DFT results

Compound & Symmetry & Case & Theory & Remark & Result \\
\hline
Ge$_2$STe$_3$ & Cm & +0.8% biaxial strain parallel to (001) & rVV10 & doubtful: a label or description may not fit the structure that was computed & DOS within ~0.2 eV of E$_F$ 0.412 states/eV per atom; E$_{strain}$ 0.603 meV/atom; mean in-plane normal stress in the tension-positive convention 0.378 GPa \\
Ba$_3$La & Pmm2 & using the Ba$_3$Sr cell parameters & LDA & doubtful & average v$_F$ 1.924 10⁵ m/s \\